{"compound": "Sr₂Sb₂O₂S₃", "space_group": "C2/m", "system": "+2.4% (001) biaxial strain, out-of-plane dimension fixed", "method": "GGA-PBEsol", "remark": "doubtful", "mean high-frequency relative permittivity": 8.954, "n_avg (long-wavelength limit, mean over directions)": 2.992}
{"compound": "CdZrGeO₅", "space_group": "C2/c", "method": "r²SCAN", "m_e* [m0]": 0.44}
{"compound": "NaAg₄Cl₅", "space_group": "I4/mmm", "system": "+1.5% strain along [001], no Poisson relaxation", "method": "LDA", "calculated E_g^dir [eV]": 2.070}
{"compound": "SrLa2S2F4", "space_group": "I4/mmm", "method": "GGA-PBEsol", "min. optical phonon freq. at Γ (imag. as negative) [cm^-1]": 72.32}
{"compound": "Al₄As₃Sb", "space_group": "P3m1", "method": "PET-OMat-S (machine-learned potential)", "single-crystal elastic constant C44 [GPa]": 29.50, "Hill-averaged Poisson ratio": 0.260, "Vickers hardness H_V from an empirical formula [GPa]": 5.167, "v_L (polycrystal) [km/s]": 5.301, "polycrystalline transverse sound velocity [km/s]": 3.019, "θ_D from the mean sound velocity [K]": 341.1}
{"compound": "Cs₅CuSb₂", "space_group": "R3̄m", "method": "HSE06", "ΔH_f [eV per atom]": -0.41}
{"compound": "MnCN₂", "space_group": "R3̄m", "method": "GGA-PBEsol", "magnetic moment [Bohr magnetons per atom]": 0.00}
{"compound": "CaAg2Se2", "space_group": "P-3m1", "method": "r²SCAN", "ΔH_f [eV per atom]": -0.99}
{"compound": "InN", "space_group": "F-43m", "system": "+1.6% biaxial strain in the (001) plane", "method": "GGA-PBEsol", "strain energy [meV atom⁻¹]": 2.824, "average in-plane stress (tensile positive) [GPa]": 1.954}
{"compound": "InGa2AsSb2", "space_group": "Cm", "method": "r²SCAN", "unit-cell parameter a [angstrom]": 14.34, "lattice constant b [angstrom]": 4.317, "unit-cell parameter c [angstrom]": 6.125, "crystal density [g/cc]": 5.534, "average nearest-neighbor distance [angstrom]": 2.568, "angle β between the conventional lattice vectors a and c [deg]": 115.0}
{"compound": "Ba₂AlNbO₆", "space_group": "Fm3̄m", "method": "r²SCAN", "remark": "without LO-TO splitting", "ω_max(Γ) [cm^-1]": 761}
{"compound": "Bi₂O₂S", "space_group": "Pnnm", "system": "pressurized to 16 GPa", "method": "r²SCAN", "distance from S to its farthest first-shell neighbor [angstrom]": 3.700, "dilatation ΔV/V [%]": -13.68}
{"compound": "akimotoite (MgSiO₃)", "space_group": "R3̄", "system": "sheared by +6.75% between the [112̄0] and [0001] axes", "method": "r²SCAN", "strain energy [meV atom⁻¹]": 13.77, "shearing stress [GPa]": 7.420}
{"compound": "SiBr₂Cl", "space_group": "C2/m", "system": "pressurized to 1.5 GPa", "method": "HSE06+D3", "volume per atom [A^3/atom]": 29.7}
{"compound": "Zn₄SSe₃", "space_group": "P4̄3m", "system": "pressurized to 6 GPa", "method": "DD-r2SCANH", "calculated E_g [eV]": 3.23}
{"compound": "RbSr₃ZnPAs₂", "space_group": "Pmm2", "method": "r2SCANh", "calculated E_g [eV]": 0.17}